Simulation summary

When orthorhombic Cr₃F₈ (Immm, orthorhombic) is calculated with r2SCAN, the magnetic moment is 0.00 μB per atom.
When hexagonal LiLuGe (P6₃mc, hexagonal) is calculated with r2SCAN, the bulk modulus is 70 GPa.
When orthorhombic TlY₂F₇ (Cmmm, orthorhombic) is calculated with r2SCAN, the electronic permittivity by r2SCAN is 2.41.
We ran r2SCAN on Fe3Be8Al (I-42d) and found that its volume is 8.8 Å³ per atom.